DFT results

Ba2NCl (#166) by r²SCAN → frequency of the lowest Γ-point optical mode (negative values denote imaginary frequencies) 65.33 1/cm, direction-averaged lattice contribution to the thermal conductivity at 300 K 1.393 W m-1 K-1, κph(300 K) perpendicular to the c axis 1.583 W m-1 K-1, c-axis κ_lat at 300 K 1.013 W m-1 K-1, average lattice thermal conductivity of the isotopically pure crystal at 300 K 1.397 W m-1 K-1
intermetallic RuRh2Pt (#119), +0.5% uniaxial strain along [001] by rev-vdW-DF2 → density of states within about 0.2 eV of the Fermi energy 1.230 states/eV per atom, average electron speed at the Fermi level 4.376 10⁵ m/s, total energy per atom referenced to zero strain 0.346 meV per atom, uniaxial stress σ (positive in tension) 1.623 GPa
intermetallic Ni2CuAl (#47) by r²SCAN → electrical resistivity at 300 K 6 μΩ-cm
Al2NP (P-4m2), -1.6% uniaxial strain along [100] by GGA-PBEsol → atomic volume 15 Å3/atom